Relaxed structures from a DFT study of Ga on Al's site in ScAl7N8 (Cm)

They can include metastable forms and reference structures, such as a clean host or a free molecule. Learned potentials proposed many of the starting structures, and made any amorphous part.

A periodic cell (Al27GaN32Sc4, charge -3, atomic moments summing to 0.5 μB), relaxed in HSE06:
64
Lattice="-5.0116 6.3218 5.4805 5.0116 6.3218 -5.4805 -5.0257 6.3218 -5.484" pbc="T T T"
Al -0.121 11.074 -8.193
N -0.678 9.465 -7.429
Al -2.549 9.462 -7.29
Al -2.465 12.675 -7.281
N -0.585 12.684 -7.276
N -3.19 15.779 -5.559
N 2.309 6.415 -5.52
Sc 4.858 6.357 -5.501
Sc 0.065 9.411 -5.545
N 2.127 9.508 -5.539
Sc -5.016 12.647 -5.491
N -2.949 12.674 -5.454
N -2.984 9.472 -5.406
Al -4.917 9.465 -5.344
Al 2.624 7.983 -4.556
N -0.545 11.094 -4.555
N -5.631 14.325 -4.553
Al -2.466 7.846 -4.529
N -0.587 7.769 -4.517
N -5.565 10.984 -4.475
Al -2.43 11.09 -4.542
Al -2.383 14.328 -4.548
N -5.639 17.293 -4.506
N -5.544 8.015 -4.386
Al 0.024 7.844 -2.77
N 1.932 7.9 -2.75
Al 0.051 11.057 -2.789
Al -4.978 14.284 -2.804
N -3.062 14.276 -2.769
Al 0.042 4.645 -2.748
N 1.987 4.762 -2.655
N -3.072 7.925 -2.705
Al -4.995 11.078 -2.688
N -3.068 11.077 -2.73
N -3.31 4.829 -2.631
Al -4.982 7.948 -2.643
Al -2.255 3.275 -2.075
N -0.624 6.267 -1.967
N -0.577 12.615 -2.025
N -5.566 12.724 -1.985
N -5.652 9.512 -1.886
N -0.552 9.471 -1.89
Al -2.458 12.698 -1.899
Al -2.53 6.318 -1.843
Al -7.532 9.497 -1.847
Al -2.458 9.499 -1.829
Al -7.447 12.639 -1.828
N -0.353 3.037 -1.622
Al -4.956 6.303 0.008
N -3 6.32 0.016
N -2.923 9.482 -0.02
Al -0.059 9.488 -0.029
N -8.034 12.618 0.004
Sc -5.066 9.704 0.14
Ga -4.952 12.415 0.051
Al -2.425 4.718 0.914
N -5.519 7.767 0.931
Al -2.483 7.931 0.93
Al -2.562 11.085 0.932
Al -7.719 11.005 0.994
N -6.293 10.2 1.725
N -3.061 4.75 2.722
Al -4.954 7.892 2.715
N -3.059 7.882 2.747

A periodic cell (Al27GaN32Sc4, charge +2), relaxed in DD-RSH-CAM with forces of up to 0.21 eV/Å left:
64
Lattice="-5.0116 6.3218 5.4805 5.0116 6.3218 -5.4805 -5.0257 6.3218 -5.484" pbc="T T T"
Al 0.023 11.048 -8.175
N -0.604 9.472 -7.353
Al -2.501 9.468 -7.339
Al -2.422 12.645 -7.297
N -0.531 12.644 -7.303
N -2.963 9.431 -5.458
N 1.972 9.432 -5.49
Al -4.965 9.468 -5.473
N -2.933 12.644 -5.477
Al -4.965 15.82 -5.474
N -2.962 15.859 -5.458
Sc -0.098 9.336 -5.416
Sc -5.007 12.645 -5.362
Al -2.436 11.065 -4.559
Al -2.437 14.224 -4.559
Al -2.635 7.781 -4.524
Al 2.604 7.948 -4.519
N -5.566 8.007 -4.478
N -5.633 10.914 -4.528
N -0.554 11.088 -4.55
N -5.633 14.376 -4.529
N -5.566 17.281 -4.479
N -0.694 5.46 -4.351
N -0.694 7.187 -4.351
Al -4.988 10.992 -2.802
N -3.081 11.047 -2.762
Al 0.059 11.064 -2.781
N -3.081 14.242 -2.762
Al -4.988 14.297 -2.803
N -3.085 4.746 -2.702
N 1.936 4.759 -2.727
Al -4.989 7.92 -2.693
N -3.085 7.899 -2.703
N 1.936 7.887 -2.728
Al 0.051 4.847 -2.599
Al 0.051 7.799 -2.599
N -5.559 12.645 -1.99
Al -2.426 12.645 -1.974
N -0.583 12.644 -2.042
N -0.528 3.179 -1.867
Al -7.514 9.499 -1.858
N -5.617 9.495 -1.872
N -0.529 9.466 -1.867
Al -7.503 12.645 -1.874
Al -2.465 3.157 -1.832
Al -2.518 6.323 -1.782
N -0.629 6.323 -1.765
Al -2.466 9.488 -1.832
Ga -4.706 12.644 -0.306
N -8.107 12.645 -0.081
N -2.818 12.644 -0.051
Sc -0.13 12.644 -0.053
Al -4.981 6.323 0.017
N -3.048 6.322 0.041
N -3.04 9.535 -0.009
Sc -5.11 9.632 0.064
Al -2.497 4.699 0.916
N -5.566 7.88 0.931
Al -2.497 7.946 0.916
Al -2.408 11.019 0.962
Al -7.647 11.187 0.957
N -3.062 4.737 2.732
Al -4.952 7.903 2.699
N -3.062 7.908 2.731
